Simulation summary

Calculations on Li₃Sr₃Nd₃Mg₁₇Zn₃ in R3m, #160 with r2SCAN yield a density of 3.03 g/cm³ and a states at Fermi level of 0.599 per eV per atom.

With r2SCAN+rVV10, we obtain for cristobalite-type boron arsenate in I-4, #82 a density of 3.71 g/cm³, an energy above competing phases of -53 meV/atom and a cohesive energy of 5.33 eV/atom. Experimentally, it has a density of 3.64 g/cm³.

Calculations on CaLuYO4 in Pnma with r2SCAN yield a density of 6.53 g/cm³, an energy above competing phases of 39 meV/atom and a cohesive energy of 6.77 eV/atom.

With r2SCAN, we obtain for ordered PdIn₀.₂₅Ga₀.₇₅ in R3, #146 a density of 9.96 g/cm³, an energy above competing phases of 24 meV/atom, a cohesive energy of 4.02 eV/atom and a states at Fermi level of 0.28 per eV per atom.

With r2SCAN, we obtain for rubidium barium hafnium nitride (RbBaHf₆N₉) in C2, #5 a density of 9.29 g/cm³, an energy above competing phases of -24 meV/atom and a cohesive energy of 6.66 eV/atom.

With r2SCAN+rVV10, we obtain for Bi₂NbO₄Cl₃ in P2₁/m, #11 a density of 6.08 g/cm³, an energy above competing phases of 45 meV/atom and a cohesive energy of 4.62 eV/atom.

Calculations on B6O in Cmcm with r2SCAN yield a density of 2.63 g/cm³, an energy above competing phases of -41 meV/atom and a cohesive energy of 6.47 eV/atom. When B6O (R-3m) is measured, the density is 2.601 g/cm³.

Calculations on iron cobalt silicide (Fe₃Co₃Si₂) in Pn-3m, #224 with r2SCAN yield a density of 7.66 g/cm³, an energy above competing phases of 0 meV/atom, a cohesive energy of 5.07 eV/atom and a states at Fermi level of 0.18 per eV per atom.

With r2SCAN, we obtain for intermetallic Y₅Ni₁₀Ir₂ in Imm2, #44 a density of 8.68 g/cm³, an energy above competing phases of 45 meV/atom, a cohesive energy of 5.20 eV/atom and a states at Fermi level of 0.87 per eV per atom.

Calculations on potassium permanganate in Pnma, #62 with r2SCAN+U+rVV10 yield a density of 2.92 g/cm³. In experiments on it, the density is 2.7 g/cm³ (293 to 298 K).

With r2SCAN+rVV10, we obtain for barium lanthanum antimonide (Ba₅La₃Sb₆) in Pc, #7 a density of 5.83 g/cm³, an energy above competing phases of 23 meV/atom, a cohesive energy of 4.26 eV/atom and a states at Fermi level of 0.64 per eV per atom.

With r2SCAN+rVV10, we obtain for silver mercury tin telluride (Ag₂HgSnTe₄) in P-42m, #111 a density of 6.51 g/cm³, an energy above competing phases of 38 meV/atom, a cohesive energy of 2.69 eV/atom and a states at Fermi level of 0.09 per eV per atom.

With r2SCAN, we obtain for potassium iridium oxide (K₃IrO₅) in P1, #1 a density of 4.08 g/cm³, an energy above competing phases of 13 meV/atom and a cohesive energy of 3.96 eV/atom.

With r2SCAN+rVV10, we obtain for lead zinc fluoride (PbZnF₆) in R-3, #148 a density of 6.07 g/cm³, an energy above competing phases of -22 meV/atom and a cohesive energy of 3.58 eV/atom.

Calculations on barium scandium tungsten oxide (Ba₃Sc₂W₂O₁₂) in Pn-3m, #224 with r2SCAN yield a density of 6.62 g/cm³, an energy above competing phases of 53 meV/atom and a cohesive energy of 6.51 eV/atom.

With r2SCAN, we obtain for NiPt3Si in Pmma a density of 15.38 g/cm³, an energy above competing phases of 100 meV/atom, a cohesive energy of 5.67 eV/atom and a states at Fermi level of 0.55 per eV per atom.

With HSEsol, we obtain for GdAg₈Hg₁₆Ga₇S₃₂ in P-42m, #111 a density of 6.38 g/cm³ and an energy above competing phases of 20 meV/atom.

With r2SCAN, we obtain for wurtzite beryllium telluride in P6₃mc, #186 a density of 5.01 g/cm³, an energy above competing phases of 6 meV/atom and a cohesive energy of 3.49 eV/atom. When BeTe (F-43m) is measured, the cohesive energy is 3.43 eV per atom (heats of formation). When BeTe (zincblende, F-43m) is measured, the density is 5.09 g/cm³ (calculated density).

With r2SCAN, we obtain for intermetallic Sr₂Pd₂Au₁₅ in R-3m, #166 a density of 14.90 g/cm³, an energy above competing phases of 24 meV/atom, a cohesive energy of 3.61 eV/atom and a states at Fermi level of 0.30 per eV per atom.

Calculations on LiBSe₂ in P-4m2, #115 with r2SCAN+rVV10 yield a density of 4.17 g/cm³, an energy above competing phases of 134 meV/atom and a cohesive energy of 3.87 eV/atom.

Calculations on Pb2Sc4N3 in P-3m1 with r2SCAN yield a density of 7.04 g/cm³, an energy above competing phases of 87 meV/atom, a cohesive energy of 5.49 eV/atom and a states at Fermi level of 0.44 per eV per atom.

Calculations on palladium titanium chloride (PdTiCl₆) in Fdd2, #43 with r2SCAN yield a density of 2.75 g/cm³, an energy above competing phases of 38 meV/atom and a cohesive energy of 3.43 eV/atom.

With r2SCAN, we obtain for scandium hafnium oxide (Sc₄Hf₃O₁₂) in P-1, #2 a density of 6.73 g/cm³, an energy above competing phases of 102 meV/atom and a cohesive energy of 7.38 eV/atom.

With r2SCAN+U+rVV10, we obtain for Fe₄B₆O₁₃ in I-42m, #121 a density of 3.88 g/cm³ and an energy above competing phases of -20 meV/atom.

With r2SCAN, we obtain for KLiMg₁₁O₁₀F₄ in P-3m1, #164 a density of 3.26 g/cm³, an energy above competing phases of 34 meV/atom and a cohesive energy of 5.04 eV/atom.

With r2SCAN, we obtain for Ca3Ru4Si4 in I4/mmm a density of 5.19 g/cm³, an energy above competing phases of 3 meV/atom, a cohesive energy of 5.30 eV/atom and a states at Fermi level of 0.29 per eV per atom.

Calculations on manganese titanium oxide (MnTi₂O₆) in C2/m, #12 with r2SCAN+U yield a density of 4.12 g/cm³ and an energy above competing phases of 35 meV/atom.

Calculations on manganese scandium titanium oxide (Mn₅Sc₃Ti₄O₁₆) in P2, #3 with r2SCAN yield a density of 4.36 g/cm³, an energy above competing phases of 49 meV/atom and a cohesive energy of 6.23 eV/atom.

Calculations on NaW₃C₂N₂ in P6₃/mmc, #194 with r2SCAN yield a density of 12.21 g/cm³, an energy above competing phases of 19 meV/atom, a cohesive energy of 6.59 eV/atom and a states at Fermi level of 0.30 per eV per atom.

With r2SCAN, we obtain for SrPbSiO₅ in C2/c, #15 a density of 6.09 g/cm³ and a cohesive energy of 5.32 eV/atom.

With r2SCAN, we obtain for Ni₇CoOSe₁₅ in P1, #1 a density of 6.41 g/cm³, an energy above competing phases of 79 meV/atom and a cohesive energy of 3.57 eV/atom.

With r2SCAN, we obtain for lutetium copper aluminum silicide (Lu₃Cu₃AlSi₂) in Cmc2₁, #36 a density of 8.39 g/cm³, an energy above competing phases of 34 meV/atom, a cohesive energy of 4.77 eV/atom and a states at Fermi level of 0.25 per eV per atom.